First-principles data

formula  space group  case  theory  remark  work function [eV]
Sc₂ZrZn  P4/mmm, tetragonal  (110) surface plane, 6.8 Å thick  HISS  -  3.37
BaSr  -  (101̄0) thin film, film thickness ~11 Å  PBEsol+SOC  -  2.48
NiAl2  -  (100) film, about 8 Å thick ({100} on the underlying tetragonal axes), with In for the outermost Al  optB88-vdW  -  4.30
TiCuAl  P6̄m2, hexagonal  (112̄0) surface plane, 6.3 Å thick  PBEsol  -  4.43
HfZrBi  I4mm, tetragonal  (110) surface plane, 13.2 Å thick  HSE06  -  3.80
Au₂Zn₂Al  Cmc2₁, orthorhombic  (100) surface plane, 8.7 Å thick  PBEsol  -  4.69
orthogersdorffite (nickel arsenic sulfide)  -  (010) surface plane, 11.2 Å thick  LDA  -  4.92
Co₄AgAl₅  P4/mmm, tetragonal  (110) surface plane, 4.0 Å thick  r2SCAN  -  4.76
FeCu₈  I4/mmm, tetragonal  (100) surface plane, 7.6 Å thick  PBEsol  not the ground state  4.61
MnO2  -  (001) film, about 10 Å thick  BEEF-vdW  not the ground state; doubtful  7.13
Pt5Al  P4/mmm  (110) surface, 9.8 Å film  LDA+SOC  -  5.60
ZrBi  P2₁3, cubic  (001) surface plane, 8.6 Å thick  HSE06  -  3.92
Ta5S8  C2/m  sheet, 1 layer  LDA  -  6.00
ZrPdSb  Pnma, orthorhombic  (001) surface plane, 7.9 Å thick  PBEsol  -  3.76
ZrPo  P6₃/mmc, hexagonal  (101̄0) surface plane, 13.0 Å thick  r2SCAN+SOC  -  3.58
HfFeRhAl  F4̄3m, cubic  (110) surface plane, 8.6 Å thick  r2SCAN  doubtful  4.33